Calculated properties

Task: estimate the r²SCAN with HSE06 band edges result for a vacancy on the Cu sublattice (V_Cu) in Cu3AsS4 (I-42m) (Wyckoff position 2a at (0, 0, 0), chemical potentials most favourable to the defect).
Answer: ΔE_f(q = 0) with the Fermi energy at the VBM 0.52 eV and ΔE_f(q = -1) with the Fermi energy at the VBM 0.55 eV

Q: What does r²SCAN+rVV10 with HSE06 band edges give for Pm on Sb's site in ScSbSe3 (R3m) (in the growth that favours it most) (remark: further charges may be stable)?
A: The ΔE_f(q = 0) with the Fermi energy at the VBM is 0.36 eV, the ΔE_f(q = -2) with the Fermi energy at the VBM is 1.81 eV, the ΔE_f(q = -3) with the Fermi energy at the VBM is 2.88 eV and the ΔE_f(q = -4) with the Fermi energy at the VBM is 3.56 eV.

Task: estimate the r²SCAN with HSE06 band edges result for the Li interstitial (Li_i) in β-Cs2I4O11 (in equilibrium with the host's decomposition products) (remark: further charges may be stable).
Answer: ΔE_f(q = +1) with the Fermi energy at the VBM -0.23 eV

Task: estimate the r²SCAN with HSE06 band edges result for O vacancy in Sm2O2(CN2) (P-3m1) (in the growth that favours it most) (remark: further charges may be stable).
Answer: ΔE_f(q = +2) with the Fermi energy at the VBM -4.09 eV, ΔE_f(q = +1) with the Fermi energy at the VBM -1.47 eV, ΔE_f(q = 0) with the Fermi energy at the VBM 2.07 eV, ΔE_f(q = -1) with the Fermi energy at the VBM 6.71 eV, ΔE_f(q = -2) with the Fermi energy at the VBM 11.50 eV and ΔE_f(q = -3) with the Fermi energy at the VBM 16.76 eV

Q: What does r²SCAN with HSE06 band edges give for Te-site Sb (Sb_Te) in BaGeTeO6 (P312) (at the chemical potential limit most favorable to the defect) (remark: further charges may be stable)?
A: The ΔE_f(q = +1) with the Fermi energy at the VBM is 1.86 eV, the ΔE_f(q = 0) with the Fermi energy at the VBM is 1.70 eV and the ΔE_f(q = -1) with the Fermi energy at the VBM is 3.54 eV.

Q: What does r²SCAN with HSE06 band edges give for a vacancy on the Cu sublattice (V_Cu) in CuMg2InS4 (I-42m) (at the chemical potential limit most favorable to the defect) (remark: further charges may be stable)?
A: The ΔE_f(q = 0) with the Fermi energy at the VBM is 1.21 eV and the ΔE_f(q = -1) with the Fermi energy at the VBM is 1.66 eV.

Q: What does r²SCAN+rVV10 with HSE06 band edges give for Zr-site Ta (Ta_Zr) in 1T-ZrSe2 (at the chemical potential limit most favorable to the defect)?
A: The ΔE_f(q = +1) with the Fermi energy at the VBM is -0.22 eV, the ΔE_f(q = 0) with the Fermi energy at the VBM is 0.49 eV and the ΔE_f(q = -1) with the Fermi energy at the VBM is 1.56 eV.

Task: estimate the r²SCAN with HSE06 band edges result for O-site F (F_O) in Dion–Jacobson CsBa2Ta3O10 (2h site at (0.5, 0.5, 0.1), under the most favorable growth conditions for the defect) (remark: Its formation energy is below zero at every Fermi level, so either the crystal takes up this defect in bulk, or a competing phase that would limit it isn't listed).
Answer: ΔE_f(q = +1) with the Fermi energy at the VBM -3.50 eV and ΔE_f(q = 0) with the Fermi energy at the VBM -0.12 eV